Crystal; Symmetry; Theory; Orbital moments (spins along c, V) [μB]; Orbital moments (spins along a, V) [μB]
VCu5Al2; No. 123; r2SCAN+SOC; -0.010; -0.021